Computed values

| crystal | symmetry | case | functional | remark | result | measured |
|---|---|---|---|---|---|---|
| Cu10CoSi | I4/mmm | - | r2SCAN | - | E_f -0.02 eV atom⁻¹ | - |
| rock-salt SnTe | Fm-3m | - | r²SCAN+rVV10 | - | density 6.46 g cm⁻³; E_hull (compound itself excluded from the hull) -39 meV/atom; E_coh 3.27 eV atom⁻¹; DOS at EF 0.00 per eV per atom | density = 6.445 g/cm³ (cubic, 298 K), cohesive energy = 568 kJ/mol, or 2.94 eV per atom (heats of formation) |
| LaCoSi | P4/nmm | (001) surface | PBEsol | - | surface energy γ 0.45 J/m2 | - |
| WSiO5 | P4/n | - | HSE06 | - | calculated energy gap 4.59 eV | - |
| Al3ScTe6 | P-31c | (11-21) surface plane | r²SCAN+rVV10 | - | surface energy γ 0.42 J/m2 | - |
| Zr10C9 | C2/c | (42-3) surface plane | r2SCAN | - | surface energy γ 1.76 J/m2 | - |
| ScSi | I41/amd | - | r2SCAN | - | modulus of rigidity (G) 73 GPa; tensile modulus 179 GPa | - |
| SnRu2Lu2 | C2/c | (11-1) surface plane | r2SCAN | on (11−1), next to Lu and Ru | r2SCAN E_act for N2_ads dissociation 0.96 eV; E_ads(dissociated N2, adjacent fragments, r2SCAN) -1.49 eV | - |
| InMg4LiO6 | P4/nmm | - | r²SCAN+rVV10 | - | E_f -2.66 eV atom⁻¹ | - |
| AlPd5K2As2 | I4/mmm | - | r2SCAN | - | volume 20.0 Å^3/atom | - |
| PbPd5 | P-3m1 | - | r2SCAN | - | modulus of rigidity (G) 34 GPa; tensile modulus 96 GPa | - |
| Cu4NdP2 | Pnnm | - | LDA | 4f moments left out | net magnetic moment μ 0.00 μ_B/atom | - |
| Sn2NaK3S6 | C2/m | - | HSE06 | - | calculated energy gap 2.54 eV | - |
| Co12[BO(OH)2](OH)23 | P1 | - | r²SCAN+U+rVV10 | - | volume 9.9 Å^3/atom | - |
| GaIn2Na | Pnma | - | r²SCAN+rVV10 | - | E_f -0.17 eV atom⁻¹ | - |
| Ta5N6 | P63/mcm | (11-20) surface plane | r2SCAN | - | surface energy γ 2.34 J/m2 | - |
| Li6SrHf2Zr2N8 | R-3m | - | r2SCAN | - | E_f -1.38 eV atom⁻¹ | - |
| NiCu2O4 | C2/c | (010) surface plane | r²SCAN+U | - | cation-site H2O adsorption energy -0.45 eV; cation-site NH3 adsorption energy -0.63 eV; adsorption energy difference (H2O minus NH3) at a metal or metalloid cation site 0.18 eV | - |
| In11Ga12Ge2P23 | Pm | - | r²SCANh | - | calculated E_gap with SO coupling 0.96 eV; density 4.51 g cm⁻³; E_hull (compound itself excluded from the hull) 59 meV/atom | - |
| Cu6Au3Be2Zn4 | Immm | (310) surface, slab: large | r2SCAN | - | C adsorption energy (r2SCAN) 2.68 eV; adsorption energy of CO calculated with the r²SCAN functional -1.02 eV; atomic carbon adsorption energy minus CO adsorption energy from the r²SCAN meta-GGA 3.70 eV | - |
| IrOs2FeMn2 | Pmma | - | r2SCAN | - | net magnetic moment μ 0.00 μ_B/atom | - |
| DyLiOF2 | Cmcm | (010) surface plane | r2SCAN | 4f levels left out | VBM depth below vacuum 4.90 eV | - |
| V3InAg2Ca2O12 | Cc | - | r2SCAN | - | net magnetic moment μ 0.00 μ_B/atom | - |
| NaCrTiO4 | Pnma | - | r2SCAN | - | density 4.37 g cm⁻³; E_coh 5.70 eV atom⁻¹ | - |
| RuSn4Ti14GaO40 | P-1 | - | r2SCAN | - | highest magnetic moment on any atom 1.56 μ_B; magnetic polarization J 0.00 T; energetic preference for ferromagnetism over the lowest-lying alternative ordering -1 meV per magnetic atom | - |
| Cu2Na4Te2S | Cmcm | (110) surface plane | r2SCAN | - | VBM depth below vacuum 3.98 eV | - |
| double perovskite BiYSr2O6 | - | neutral O vacancy defect (Vac(O)), O-rich | r²SCAN+rVV10 | - | formation energy 3.28 eV | - |
| SnW3Ta2 | P4/nmm | - | r2SCAN | - | E_f 0.03 eV atom⁻¹ | - |
| FeCo4La2Sr3O15 | R3m | - | r2SCAN | - | volume 11.1 Å^3/atom | - |
| Sn3Al2PbAg2S8 | P21/c | - | r²SCAN+rVV10 | - | net magnetic moment μ 0.00 μ_B/atom | - |
| avicennite (Tl2O3) | - | - | r2SCAN | - | density 10.18 g cm⁻³; E_coh 3.32 eV atom⁻¹; DOS at EF 0.048 per eV per atom | density = 10.2 g/cm³, cohesive energy = 3.12 eV per atom (heats of formation) |
| PaCsP2 | R-3m | (0001) surface plane | r²SCAN+rVV10 | - | surface energy γ 0.53 J/m2 | - |